DFT results

CHCC adsorbed on Si-terminated ZrSi2(021) (axes c < a < b)
functional: rev-vdW-DF2
remark: this method missed its lab check
ΔE_form (ref. CH4(g) and H2(g)): 3.64 eV